Computed values

Formula; Symmetry; Theory; Remark; net spin moment [Bohr magnetons per atom]
bismuth oxide iodate; P21/c; r2SCAN+rVV10; -; 0.00
Ti4AlPN2; P-6m2; DFT (PBEsol); -; 0.00
Lu2Ag2CdSe5; C2/m; r2SCAN+rVV10; -; 0.00
Ga3LiNi2; P6/mmm; DFT (r2SCAN); -; 0.00
Ba6Br2HN3; P-3m1; r2SCAN+rVV10; -; 0.00
ottemannite (tin sesquisulfide); -; DFT (r2SCAN); -; 0.00
SrCu2Ga2; I4/mmm; DFT (r2SCAN); -; 0.00
B4MoTaW2; Pmm2; DFT (r2SCAN); -; 0.00
CSb3Zr5; P63/mcm; DFT (r2SCAN); -; 0.00
BaBr3FSn; P21/m; r2SCAN+rVV10; -; 0.00
CaBeAsF; R-3m; DFT (r2SCAN); -; 0.00
CeCdN2; R-3m; DFT (r2SCAN); -; 0.00
CdO6Sn2Sr; R3; hybrid DFT (HSE06); -; 0.00
cinnabar-type mercury(II) oxide; -; optB86b-vdW; -; 0.00
AuMn2NaP2; I4mm; r2SCAN+rVV10; -; 0.00
GaPtSc; Pnma; r2SCAN+rVV10; -; 0.00
As2KLi; C2221; r2SCAN+rVV10; -; 0.00
Be3CoNi; I4mm; DFT (r2SCAN); -; 0.00
Na3AlP2; Ibam; HSE06+D3; -; 0.00
cesium hexabromopalladate; P-3m1; rev-vdW-DF2; -; 0.00
LiGeBO4; I-4; r2SCAN+rVV10; -; 0.00
AlF2MoNaO4; P21/c; DFT (r2SCAN); -; 0.00
Li2Rb2S4Ti; C222; hybrid DFT (HSE06); -; 0.00
Lu7Y2Pd6Cu; C2/m; DFT (r2SCAN); -; 0.06
FO3TeTl3; R3; DFT (r2SCAN); -; 0.00
B2SSe; R3m; r2SCAN+rVV10; -; 0.00
Mg2ZnReN4; Pmn21; DFT (r2SCAN); -; 0.00
NaMo6S8; P-3; DFT (r2SCAN); the magnetic order is undecided; 0.06
CuPN2; I-42d; r2SCAN+rVV10; -; 0.00
Cl6Eu2Sn; I4/mmm; r2SCAN+rVV10; the magnetic order is undecided; 1.55
orthorhombic-II hafnia; -; DFT (r2SCAN); -; 0.00
RaBaSn2O6; P-6m2; DFT (r2SCAN); -; 0.00